[LDA] Al-containing Si(001) in equilibrium with a reservoir of H at Δμ = −0.12 eV: surface energy = 0.373 J/m², clearing potential = -1.05 eV, mean surface stress = 0.441 N/m, distance to a phase boundary = 0.085 eV
[r2SCAN] Sb in Ge(001) at −1.5% strain under H at Δμ = −0.365 eV: surface energy = 0.788 J/m², clearing potential = -0.633 eV, distance to a phase boundary = 0.27 eV, segregation energy = -1.77 eV
[LDA] Ge in Si(001) (strain −4%, Δμ_Te = −0.56 eV): surface energy = 1.02 J/m², clearing potential = -0.898 eV, distance to a phase boundary = 0.34 eV, segregation energy = -0.235 eV